DFT results

| Formula | Space group | System | Functional | Remark | Result |
|---|---|---|---|---|---|
| HfTaNbC₂ | Imm2 | (001) in-plane biaxial strain of +2% | MACE-MPA-0 (machine-learned potential) | - | mean atomic volume 14.1 Å3/atom |
| Rb₂CuAgZn₂Se₄ | C2/m | uniaxial strain ∥ [100]: -2.4% | r2SCAN meta-GGA | - | strain energy 1.463 meV per atom; uniaxial normal stress (compression negative) -0.724 GPa |
| HfZr2SiO8 | I-42m | at 20 GPa | OFR2 | - | computed minimum vertical band gap 4.681 eV |
| Hf₄Ru | I4/m | - | r2SCAN meta-GGA | - | E_form -0.29 eV per atom |
| LiSc₃Pd₄ | Im3̄m | - | PET-OMAD-S (machine-learned potential) | - | E_form -0.79 eV per atom |
| BaTaNO₂ | P4mm | - | SevenNet-l3i5 (machine-learned potential) | - | lowest optical phonon frequency at Γ (imaginary shown as negative) 118.9 1/cm |
| In6P5As | Pmm2 | - | r2SCAN meta-GGA | - | mean atomic volume 26.2 Å3/atom |
| W₂V₃C₅ | P6̄m2 | - | HSE06 hybrid DFT | - | computed band gap Eg 0.00 eV |
| Ca₂La₄Pd₃Pt₃ | I4/mmm | - | optB88-vdW | doubtful: it includes the strain energy of another functional's geometry | E_form -1.00 eV per atom |
| cubic double perovskite Sr₂MnTeO₆ | - | - | r2SCAN meta-GGA | not the ground state | E_form -2.31 eV per atom |
| Rb₂Cd₂F₄BrCl | I4mm | - | PBEsol+D3(BJ) | - | computed band gap Eg 2.88 eV |
| Mg3Cd2ZnTe6 | P3m1 | - | PET-OMat-S+D3(BJ) (machine-learned potential) | - | E_form -0.57 eV per atom |
| BaHfS₃ | Cmmm | - | M06 | - | computed minimum vertical band gap 2.529 eV |
| Ag4TiTe2S2 | C2 | - | PET-OMat-S (machine-learned potential) | - | mean atomic volume 26.1 Å3/atom |
| LuInW₂O₈ | P3̄m1 | - | DD-r2SCANH | doubtful: the result may owe much to the strain of another method's geometry | computed band gap Eg 6.56 eV |
| InGa2AlP4 | P-42m | +1% biaxial strain in the (001) plane, other dimensions held | PET-OMAD-S+D3(BJ) (machine-learned potential) | - | strain energy 2.255 meV per atom; average in-plane stress (σxx + σyy)/2 (tensile > 0) 1.692 GPa |